First-principles data

Tetrakis(ethylmethylamido)hafnium adsorbed on a full inhibitor layer of butanethiol (bound by BuSH + OH* → C4H9S* + H2O; 3.3 per nm²), less one molecule per cell, on a-HfO2 with a surface OH coverage of 6.7 per nm² (1.19 nm² periodic slab model) was studied in optB88-vdW//r2SCAN+rVV10 (remark: not checked against measurements; one patch of a glass that a learned potential made), where its molecular adsorption energy (negative if bound) equals -1.50 eV. Within r2SCAN+rVV10, MoO2Cl2 adsorbed on a full inhibitor layer of phenol (bound by phenol → C6H5O* + ½ H2; 2.6 per nm²), less one molecule per cell, on pristine Mo(110) (1.54 nm² periodic slab model) (remark: not checked against measurements) is found to have a molecular adsorption energy (negative if bound) of -5.13 eV. Within optB88-vdW//r2SCAN+rVV10, MoCl5 adsorbed on a full inhibitor layer of benzotriazole (bound by benzotriazole → C6H5N3*; 2.0 per nm²), less one molecule per cell, on pristine W(110) (1.48 nm² periodic slab model) (remark: not checked against measurements) is found to have a molecular adsorption energy (negative if bound) of -6.13 eV. HfCl4 adsorbed on a full inhibitor layer of dichlorodimethylsilane (bound by SiMe2Cl2 + H* → SiC2H6Cl* + HCl; 2.6 per nm²) on amorphous Si3N4 film surface with NH2 and NH site densities of 4.3 and 4.3 nm⁻², respectively (1.16 nm² periodic slab model) was studied in rev-vdW-DF2//r2SCAN+rVV10 (remark: not checked against measurements; one patch of a glass that a learned potential made; the slab has a lower form), where its molecular adsorption energy (negative if bound) equals -0.52 eV.